GGA-PBEsol predicts that tetragonal BaPbHf2O6 in P4/mmm, no. 123 ((110) biaxial strain, ε = +1.5%) has an energy difference ΔE with respect to the unstrained lattice of 6.093 meV/atom and an average in-plane stress (tensile positive) of 4.741 GPa.
GGA-PBEsol predicts that Ruddlesden–Popper KLaTiO4 ((001) biaxial strain, ε = -0.8%) has an energy difference ΔE with respect to the unstrained lattice of 1.051 meV/atom and an average in-plane stress (tensile positive) of -1.379 GPa.
PET-OMAD-S (machine-learned potential) gives monoclinic Hf2TiIrSi4 in Pm, no. 6 (uniaxially strained by -1.5% along [010]) an energy difference ΔE with respect to the unstrained lattice of 0.098 meV/atom and a uniaxial tensile stress (negative in compression) of -0.327 GPa.
DFT-LDA gives hexagonal MoPb2 in P6422, no. 181 (uniaxially strained by -0.75% along [1-100]) an energy difference ΔE with respect to the unstrained lattice of 0.408 meV/atom and a uniaxial tensile stress (negative in compression) of -0.876 GPa.
MACE-MPA-0 (machine-learned potential) predicts that trigonal ScCu2InO4 in P-3m1, no. 164 ((0001) biaxial strain, ε = +1.5%) has an energy difference ΔE with respect to the unstrained lattice of 3.670 meV/atom and an average in-plane stress (tensile positive) of 2.771 GPa.
PBE+D3(BJ) gives 6H-CdI2 in P-3m1, no. 164 ((0001) biaxial strain, ε = +3%) an energy difference ΔE with respect to the unstrained lattice of 9.458 meV/atom and an average in-plane stress (tensile positive) of 1.369 GPa.
GGA-PBE predicts that MgGeN2 in P3m1 (+2.25% shear strain between [1-100] and [0001]) has an energy difference ΔE with respect to the unstrained lattice of 1.084 meV/atom and a shear stress of 1.241 GPa.
MACE-MPA-0 (machine-learned potential) gives triclinic Na4CuPdF8 in P-1, no. 2 ((100) biaxial strain, ε = +0.8%) an energy difference ΔE with respect to the unstrained lattice of 0.287 meV/atom and an average in-plane stress (tensile positive) of 0.413 GPa.
DFT-LDA gives orthorhombic Pb4SnS5 in Immm, no. 71 (+4.5% [100]/[001] shear strain) an energy difference ΔE with respect to the unstrained lattice of 11.48 meV/atom and a shear stress of 3.319 GPa.
MACE-MPA-0 (machine-learned potential) gives Ni3Pb2Se2 shandite ((10-10) biaxial strain, ε = -0.75%) an energy difference ΔE with respect to the unstrained lattice of 0.498 meV/atom and an average in-plane stress (tensile positive) of -0.553 GPa.
PBE+D3(BJ) gives an ultrathin sheet of Bi2Se2Te (in-plane strain: -0.75%, biaxial) an energy difference ΔE with respect to the unstrained lattice of 0.891 meV/atom and an avg. in-plane σ2D (tension > 0) of -0.628 N/m.
rigid-ion Morse (force field) predicts that monoclinic MgSiO3 in C2/m, no. 12 ((001) biaxial strain, ε = +2%) has an energy difference ΔE with respect to the unstrained lattice of 7.003 meV/atom and an average in-plane stress (tensile positive) of 5.177 GPa.
GGA-PBE gives orthorhombic CuCoPtNi in Pmmm, no. 47 ((100) biaxial strain, ε = -1.5%) (remark: doubtful: it includes the strain energy of another functional's geometry) an energy difference ΔE with respect to the unstrained lattice of 21.69 meV/atom.
SevenNet-0 (machine-learned potential) predicts that monoclinic ordered InGa0.5Al0.5O3 in Cm, no. 8 ((001) biaxial strain, ε = +2%) has an energy difference ΔE with respect to the unstrained lattice of 5.598 meV/atom and an average in-plane stress (tensile positive) of 3.774 GPa.
MACE-MPA-0+D3(BJ) (machine-learned potential) gives an ultrathin sheet of Hf2ZrS2Se4 (in-plane strain: -1%, biaxial) an energy difference ΔE with respect to the unstrained lattice of 2.090 meV/atom and an avg. in-plane σ2D (tension > 0) of -0.867 N/m.
PET-OMat-S (machine-learned potential) gives PdAu3 in I4/mmm (+1.5% uniaxial strain along [001], other dimensions held) an energy difference ΔE with respect to the unstrained lattice of 1.905 meV/atom and a uniaxial tensile stress (negative in compression) of 2.316 GPa.
GFN1-xTB (tight binding) predicts that γ-CuBr in F-43m, no. 216 (ε = +2% along [111], all other strain components zero) has an energy difference ΔE with respect to the unstrained lattice of 2.210 meV/atom and a uniaxial tensile stress (negative in compression) of 1.439 GPa.
PET-OMat-S (machine-learned potential) gives HgZn3S4 in P3m1 (+1.5% biaxial strain in the (0001) plane) an energy difference ΔE with respect to the unstrained lattice of 3.356 meV/atom and an average in-plane stress (tensile positive) of 1.643 GPa.
MACE-MPA-0 (machine-learned potential) predicts that SrRuO3 in I4/mcm (-2.4% biaxial strain in the (100) plane) has an energy difference ΔE with respect to the unstrained lattice of 10.58 meV/atom and an average in-plane stress (tensile positive) of -5.749 GPa.
CHGNet 0.3.0 (machine-learned potential) gives monoclinic ordered Si0.5Ge0.5 in Cm, no. 8 ((001) biaxial strain, ε = +3%) an energy difference ΔE with respect to the unstrained lattice of 6.712 meV/atom and an average in-plane stress (tensile positive) of 1.688 GPa.
GGA-PBEsol gives trigonal Fe3Mn6GeSi2 in P-3m1, no. 164 ((0001) biaxial strain, ε = -1.5%) (remark: doubtful) an energy difference ΔE with respect to the unstrained lattice of 8.811 meV/atom.
MACE-MPA-0 (machine-learned potential) gives orthorhombic Ti2SO in Imm2, no. 44 (uniaxially strained by -1% along [100]) an energy difference ΔE with respect to the unstrained lattice of 0.933 meV/atom and a uniaxial tensile stress (negative in compression) of -2.225 GPa.
DFT-LDA predicts that rhombohedral Al2CS in R3m, no. 160 (uniaxially strained by +1% along [11-20]) has an energy difference ΔE with respect to the unstrained lattice of 0.799 meV/atom and a uniaxial tensile stress (negative in compression) of 1.914 GPa.
PET-OMAD-S (machine-learned potential) predicts that Pt in Fm-3m (+1.2% biaxial strain in the (111) plane) has an energy difference ΔE with respect to the unstrained lattice of 3.120 meV/atom and an average in-plane stress (tensile positive) of 2.796 GPa.
DFT-LDA predicts that rock-salt AgCl in Fm-3m, no. 225 (uniaxially strained by -0.75% along [110]) has an energy difference ΔE with respect to the unstrained lattice of 0.049 meV/atom and a uniaxial tensile stress (negative in compression) of -0.081 GPa.
PET-OMat-S (machine-learned potential) gives K3Au3Sb2 in R-3m (+0.75% uniaxial strain along [0001]) an energy difference ΔE with respect to the unstrained lattice of 0.159 meV/atom and a uniaxial tensile stress (negative in compression) of 0.213 GPa.
PBEsol+D3 predicts that zinc-blende CdTe in F-43m, no. 216 ((001) biaxial strain, ε = +1.5%) has an energy difference ΔE with respect to the unstrained lattice of 1.670 meV/atom and an average in-plane stress (tensile positive) of 0.572 GPa.
PET-OMAD-S (machine-learned potential) gives orthorhombic HfTa2Nb2C5 in Imm2, no. 44 ((001) biaxial strain, ε = +2%) an energy difference ΔE with respect to the unstrained lattice of 13.91 meV/atom and an average in-plane stress (tensile positive) of 9.820 GPa.
DFT-LDA predicts that cubic NaTaO3 (+1.5% [110]/[001] shear strain) has an energy difference ΔE with respect to the unstrained lattice of 0.673 meV/atom and a shear stress of 1.177 GPa.
DFT-LDA predicts that rhombohedral SnZnS2 in R3m, no. 160 ((0001) biaxial strain, ε = -1.2%) has an energy difference ΔE with respect to the unstrained lattice of 2.557 meV/atom and an average in-plane stress (tensile positive) of -1.462 GPa.
PET-OMat-S+D3(BJ) (machine-learned potential) predicts that trigonal ordered Hf0.5Ti0.5S2 in P-3m1, no. 164 ((0001) biaxial strain, ε = -1%) has an energy difference ΔE with respect to the unstrained lattice of 1.941 meV/atom and an average in-plane stress (tensile positive) of -1.586 GPa.
AM05 predicts that monoclinic ordered Ge0.25Si0.75O2 in C2, no. 5 (uniaxially strained by -2.4% along [010]) has an energy difference ΔE with respect to the unstrained lattice of 1.181 meV/atom and a uniaxial tensile stress (negative in compression) of -1.071 GPa.